First-principles data

Crystal, Case, Functional, Remark, "Zn 2p3/2 binding energy (referenced to the vacuum level of the adsorbate-free surface, calibrated to one measured line) [eV]"
hydroxyl-terminated wurtzite ZnO(0001) with bridging OH at a surface density of 5.6 nm⁻², "surface Zn atom (bonded to 3 O, and to Cl of the adsorbate; 1.3 Å below the adsorbate-free surface's top heavy atom) beside the adsorbed product of the step O-H* + GaCl3 → O-GaCl2* + HCl, θ = 0.92 nm⁻²", r²SCAN ΔSCF on r²SCAN+rVV10 geometries, "its lab check passed, but had no case like this; the slab has an unscreened polarization field; the slab's own field lowers the top's lines by roughly 0.2 eV against the substrate's; its calibration, in a metal, may not carry over; the product may have lower forms", 1024.73